freestanding ZrO2 membrane with (101) faces and 12 cation layers, derived from the polar oIII polymorph (Pca2_1), polar axis c, bare, faces named by its polarization as cut
functional: r2SCAN+rVV10
remark: not checked against measurements; the film left that phase as it relaxed, and what it became depends on the search
mean bond length in cation layer 1 (counted from the polarization's positive face): 2.081 Å
mean bond length in cation layer 2 (counted from the polarization's positive face): 2.106 Å
mean bond length in cation layer 3 (counted from the polarization's positive face): 2.144 Å
mean bond length in cation layer 4 (counted from the polarization's positive face): 2.142 Å
mean bond length in cation layer 5 (counted from the polarization's positive face): 2.155 Å
mean bond length in cation layer 6 (counted from the polarization's positive face): 2.152 Å

t-HfO2 (110) slab in vacuum (P42/nmc, 6 cation layers), indexed on a 3.6 × 3.6 × 5.2 Å cell, in-plane lattice relaxed, with areas as cut, bare, held to its symmetry
functional: r2SCAN+rVV10
remark: not checked against measurements; keeps its phase only while its symmetry is held
mean bond length in cation layer 1 (counted from the surface, mean of both faces): 2.059 Å
mean bond length in cation layer 2 (counted from the surface, mean of both faces): 2.133 Å
mean bond length in cation layer 3 (counted from the surface, mean of both faces): 2.143 Å

unsupported 6-cation-layer Hf0.5Zr0.5O2 (100) slab cleaved from the monoclinic P21/c phase, Hf and Zr in alternate planes, at -3% biaxial strain, bare
functional: r2SCAN+rVV10
remark: not checked against measurements
mean bond length in cation layer 1 (counted from the surface, mean of both faces): 2.076 Å
mean bond length in cation layer 2 (counted from the surface, mean of both faces): 2.114 Å
mean bond length in cation layer 3 (counted from the surface, mean of both faces): 2.118 Å